- Cs3Sm3NpS8 (R-3m, #166): r2SCAN+rVV10 E(VB) − E(VB−1) in the spin channel of the valence-band maximum 0.03 eV
- Ni3GeS4 (C2, #5): r²SCAN E(VB) − E(VB−1) in the spin channel of the valence-band maximum 0.05 eV
- CaRuO4F (C2/m, #12): r²SCAN E(VB) − E(VB−1) in the spin channel of the valence-band maximum 1.88 eV
- Cm2(CN2)NCl (Cmmm): r²SCAN E(VB) − E(VB−1) in the spin channel of the valence-band maximum 0.35 eV
- Ca3CrTa3N8 (R-3m, #166): r²SCAN E(VB) − E(VB−1) in the spin channel of the valence-band maximum 0.22 eV
- VSe2 (vanadium(IV) selenide) (R3m, #160): r2SCAN+rVV10 E(VB) − E(VB−1) in the spin channel of the valence-band maximum 0.39 eV
- BaMnSi2S6 (C2/c, #15): r²SCAN E(VB) − E(VB−1) in the spin channel of the valence-band maximum 0.00 eV
- LiMnSb (P4/nmm, #129): r²SCAN E(VB) − E(VB−1) in the spin channel of the valence-band maximum 0.00 eV